DFT results

vdW-DF-cx predicts that Zr2Nb (I4/mmm) has a density of states within about 0.2 eV of the Fermi level of 1.656 states/eV per atom and a mean Fermi velocity of 3.487 10⁵ m/s. DFT-PBEsol predicts that Ag5Al (P4/mmm) (-1.5% uniaxial strain along [100]) has a density of states within about 0.2 eV of the Fermi level of 0.285 states/eV per atom, an energy relative to the unstrained cell of 1.268 meV/atom and a uniaxial stress, positive in tension of -1.857 GPa.